Cd6SnSe8 (F-43m), interstitial Cu / r2SCAN+rVV10 / relaxation volume of one Cu interstitial: 19.1 Å³ / ΔM_tot of the cell on adding one Cu atom: 0.00 μB
FeRhAl2 (I4/mmm) / DFT-r2SCAN / V/N: 13.0 A^3/atom
ScV2N (P4/nmm) / DFT-r2SCAN / net magnetization: 0.00 Bohr magnetons per atom
NaCdAs7O18 (R3m), (0001) surface / r2SCAN+rVV10 (remark: may be polar) / surface formation energy: 0.96 J m-2
FeCo2Si3 (P2_12_12_1) / DFT-r2SCAN (remark: the magnetic order is undecided) / maximum local moment m_max: 0.93 μB / μ_0M_s: 0.36 T / modulus of the electron spin polarization P(E_F): 97 % / magnetic energy difference ΔE = E_other − E_FM (lowest-energy other order): 2 meV per magnetic atom
EuGa14SiAs16 (I-42m) / DFT-r2SCAN / enthalpy of formation: -0.41 eV/atom
Ba2La3Zn4 (I4/mmm) / r2SCAN+rVV10 / V/N: 30.7 A^3/atom
Mg10Hg2B18O39 (Cm) / r2SCAN+U, scaled to measurement / Mn²⁺ luminescence energy from r2SCAN+U: 2.33 eV